DFT results

Q: What does r2SCAN on HSE06 geometries give for the Ga-Ga pair (Ga_Si–Ga_Si) in 4H-CSi in P6_3mc (4H polytype, charge -1, spin 1/2, on the hexagonal site of Si and the hexagonal site of Si, about Cs symmetry, nucleus: Si with 4 C at 1.85 to 1.90 Å, 3.56 Å from the atom with the most spin, mean of 2 alike) (remark: the isotropic part lacks core polarization)?
A: The isotropic ²⁹Si hyperfine parameter A_iso is 8.68 MHz and the axial spin-dipolar term b of the ²⁹Si A-tensor (A∥ = a_iso + 2b) is -0.25 MHz.